DFT results

Hf3Ge [#1], Si dopant on a Ge site (SiGe), 1 of 8 replaced | PET-MAD-S 1.6 (machine-learned potential) | substitution energy E_sub: -0.1 eV
theta-Al2Cu [I4/mcm], (101) surface, 5.6 Å film | PBEsol | vacuum work function: 4.5 eV
TiCuAl5 [#8] | PBEsol | a: 4.895 Å | lattice parameter b: 2.786 Å | unit-cell parameter c: 15.96 Å | density: 3.776 g/cm3 | mean NN distance: 2.711 Å | average distance from Cu to its 12 nearest neighbors: 2.727 Å
CrRuFeGe [R3m], Ga substituting for Ge, 1 in 8 | PBEsol | calculated HOMO-LUMO energy gap ΔEHL: 0.000 eV